Computed values

SevenNet-0 (machine-learned potential) predicts that tetragonal In5NSb4 (I-4) has a lowest optical phonon at the zone centre (negative if imaginary) of 43.28 cm⁻¹. GGA-PBEsol predicts that rhombohedral ordered Cd0.2Hg0.8Se0.2Te0.8 (R3m) (ε_biax = +1.5% in the (11-20) plane) has a lowest optical phonon at the zone centre (negative if imaginary) of 17.50 cm⁻¹. GGA-PBEsol gives rhombohedral BaHfSb2 (R-3m) (at the lattice parameters of BaHfAs2) a lowest optical phonon at the zone centre (negative if imaginary) of 115.8 cm⁻¹. r²SCAN predicts that rhombohedral Br6LaRb3 (R-3) has a lowest optical phonon at the zone centre (negative if imaginary) of 36.31 cm⁻¹, a mean electronic relative permittivity of 2.525, a long-wavelength refractive index (mean over directions) of 1.589 and a birefringence (extraordinary less ordinary index) of 0.020. HSE predicts that ZrScAg8 (P4/m) has a lowest optical phonon at the zone centre (negative if imaginary) of 80.48 cm⁻¹. GGA-PBEsol predicts that hexagonal GeIrTi (P-6m2) (ε_[0001] = -1.5%, uniaxial) has a lowest optical phonon at the zone centre (negative if imaginary) of 110.1 cm⁻¹. GGA-PBEsol predicts that rhombohedral Al2GeO6Zn (R3) has a lowest optical phonon at the zone centre (negative if imaginary) of 131.0 cm⁻¹, a mean electronic relative permittivity of 3.878, a long-wavelength refractive index (mean over directions) of 1.969 and a birefringence (extraordinary less ordinary index) of -0.031. PET-OMAD-S (machine-learned potential) predicts that VAgSi2 (P4/mmm) has a lowest optical phonon at the zone centre (negative if imaginary) of -72.82 cm⁻¹.